Task: estimate the DFT (PBEsol) result for TeSe [No. 194].
Answer: enthalpy of formation 0.13 eV/atom

Task: estimate the hybrid DFT (HSE06) result for ScAuIn5 [P4/mmm] (remark: doubtful: it includes the strain energy of another functional's geometry).
Answer: enthalpy of formation -0.25 eV/atom